Calculated properties

At the hybrid DFT (HSE06) level, O vacancy with added S near the amorphous HfO2/amorphous In2O3 interface (2.4 Å into the amorphous In2O3 from interface 1) (remark: one site in one model; a metastable level; the glass itself may hold the carrier; includes a wider rearrangement of the stack; this method missed its lab check) shows a trap energy ET − EV for the +3/+2 transition, with respect to the a-In2O3 valence band of 1.41 eV.